| crystal | space group | method | remark | heat of formation [eV/atom] |
|---|---|---|---|---|
| Ni<sub>6</sub>Sc<sub>2</sub>Si | P-3m1 | DFT-r2SCAN | - | -0.52 |
| CuNb<sub>2</sub> | P4/nmm | PET-OMat-S (machine-learned potential) | - | 0.06 |
| Sn<sub>3</sub>ZrSe<sub>8</sub> | P2/m | rVV10 | doubtful: it relaxed to a cell whose proportions differ from the given one's by over 8% | -0.51 |
| In3Ga4PAs6 | Cm | PBEsol+D3(BJ) | doubtful: it includes the strain energy of another functional's geometry | -0.20 |
| Ag6GeSO8 | I41/amd | r2SCAN+D3(BJ)-ATM | - | -0.87 |
| Cd<sub>2</sub>Rb<sub>3</sub>KCl<sub>4</sub>Br<sub>4</sub> | Amm2 | MS1 | - | -1.62 |
| BaPtAl2 | R3m | DFT-PBEsol | - | -0.69 |
| Ta2V2C3 | C2/m | r2SCAN+SOC | doubtful: it includes the strain energy of another functional's geometry | -0.73 |